First-principles data

Within HSEsol, the (110) surface of Ta3Mo4Cr (space group P4/mmm) (6.7 Å film) is found to have a density of states N(E) averaged over approximately EF ± 0.2 eV of 0.831 states/eV per atom.
Within r²SCAN+rVV10, a (11-20)-oriented surface of LaCrAs2 (space group R-3m, No. 166) (6.0 Å film) is found to have a surface energy γ of 1.31 J/m².
Ta-site Sb (site 2 of 2) in Ta2W3S8Se2 (space group P1, No. 1) (1 in 4) was studied in rev-vdW-DF2 (remark: doubtful: the average over energy may be far from the value at the Fermi level itself, and can even change the other way), where its density of states N(E) averaged over approximately EF ± 0.4 eV equals 0.267 states/eV per atom.
P substituting for C in MgTi2C (space group R3m) (1 in 7) was studied in BEEF-vdW (remark: doubtful: it includes the strain energy of another functional's geometry), where its energy of substitution equals 0.43 eV.
Within optB88-vdW, neutral La on the In site in MgLaZn2In (space group I-4m2, No. 119) (25-atom cell) is found to have a density of states N(E) averaged over approximately EF ± 0.4 eV of 0.558 states/eV per atom.
Within DFT (PBEsol), MgLaNi2Si2 (space group P-3m1, No. 164) is found to have a lowest optical-branch frequency at the BZ center (negative for an imaginary mode) of 87.29 cm^-1.
Within DFT (PBEsol), MgFeNi2C (space group P4/mmm) is found to have a transverse sound velocity vt of the polycrystalline aggregate of 3.949 km/s and a Debye temperature from elastic constants of 596.3 K.
Within PET-OMat-S (machine-learned potential), Ta2VRu5 (space group Pbam) (remark: without LO-TO splitting) is found to have a maximum zone-center phonon frequency (no LO-TO splitting) of 255 cm^-1.
Within r2SCAN meta-GGA, the neutral Fe vacancy in FePd3Au (space group C2/c, No. 15) (30-atom cell) is found to have a density of states N(E) averaged over approximately EF ± 0.4 eV of 0.675 states/eV per atom, a spin polarisation in the vicinity of the Fermi level of -47.10 %, a total spin moment per cell of 21.3 μ_B and a largest single-site spin moment (m_max) of 3.579 μ_B.
Within HSE06 hybrid DFT, a (110)-oriented surface of Sc4Te4Se (space group C2/m, No. 12) (7.5 Å film) is found to have a calculated VBM–CBM gap of 0.00 eV.
Within r²SCAN50, FrAgS (space group Cmcm, No. 63) is found to have a calculated largest energy gap near the Fermi level of 5.078 eV and a calculated energy gap between occupied and unoccupied states of 5.078 eV.
A (100)-oriented surface of Pt2CuIn (space group I4/mmm, No. 139) (8.1 Å film) was studied in DFT (PBEsol), where its work function Φ equals 4.82 eV.